Simulation summary

When an added Ga atom in a-Si2N2O (q = +2, average of the lowest-energy sites of the cells) is calculated with DFT (r2SCAN) (remark: a learned potential made the glass; the guest binds to a flaw of the glass in some cells), the Bader effective charge of Ga, positive for electron loss is 1.28 e and the net spin magnetization is 1 μ_B.
When Na on Ga's site in beta-Ga2O3 (space group C2/m) (charge -2, on the Ga site with 6 O at 1.94 to 2.07 Å) is calculated with DFT (r2SCAN), the average net Bader charge of 2 gallium atoms at a distance of 3.3 Å from the defect centre is 1.89 e, the Q_O (Bader, single atom at r = 3.4 Å from the defect centre) is -1.30 e and the Q_Ga (Bader, single atom at r = 3.4 Å from the defect centre) is 1.90 e.
When a surface Ga atom (bonded to 4 O, and to N of the adsorbate; 0.9 Å below the adsorbate-free surface's top heavy atom) beside intact adsorbed SiH(NMe2)3 on OH-terminated amorphous InGaZnO4 (6.9 OH nm⁻²) (surface coverage 0.86 nm⁻²) is calculated with r2SCAN on r2SCAN+rVV10 geometries (remark: one small patch, and a learned potential made the glass; the surface is metastable, as it has a lower form; at best metastable, as a reacted form is lower), the ground-state QTAIM charge of Ga is 1.90 e and the final-state Bader charge of Ga, including the core-hole charge is 2.27 e.
We ran DFT (r2SCAN) on the point defect Pt_i in gallium nitride (charge 0, atom: Ga with 2 N at 1.84 to 1.86 Å and 1 Pt at 2.20 Å, 2.2 Å from the defect) and found that its Ga Bader charge q (ground state) is 1.34 e and its defect-induced change in the Bader charge on gallium is -0.27 e.
When the point defect Cu_Ga in gallium arsenide (charge -2, atom: Ga with 4 As at 2.42 to 2.47 Å, 4.0 Å from the defect) is calculated with DFT (r2SCAN), the Ga Bader charge q (ground state) is 0.65 e and the defect-induced change in the Bader charge on gallium is -0.02 e.
We ran r2SCAN on r2SCAN+rVV10 geometries on a Ga atom (in C4H10Ga; bonded to 2 C, and to Co and Si of the surface) of reacted GaEt3 (split into C4H10Ga (on Co and Si) and C2H5 (on Si)) on CoSi2(111) (bare, Si-Co-Si termination) (surface coverage 0.91 nm⁻²) (remark: other products may be lower) and found that its ground-state QTAIM charge of Ga is 0.93 e, its final-state Bader charge of Ga, including the core-hole charge is 0.87 e and its extra electrons in the adsorbate's Bader volumes with the core hole relative to the ground state (overestimate of charge transfer) is 0.92.
When the point defect O_As in CuAu-I ordered In0.5Ga0.5As (space group P-4m2) (q = +1, mostly random alloy modeled by alternating In/Ga (001) layers) is calculated with DFT (r2SCAN), the Q_Ga (Bader, single atom at r = 1.9 Å from the defect centre) is 0.95 e, the average net Bader charge of 2 indium atoms at a distance of 2.2 Å from the defect centre is 0.92 e, the Q_As (Bader, single atom at r = 3.6 Å from the defect centre) is -0.70 e, the Q_Ga (Bader, single atom at r = 3.7 Å from the defect centre) is 0.64 e, the average net Bader charge of 2 arsenic atoms at a distance of 3.8 Å from the defect centre is -0.69 e and the average net Bader charge of 2 arsenic atoms at a distance of 3.9 Å from the defect centre is -0.69 e.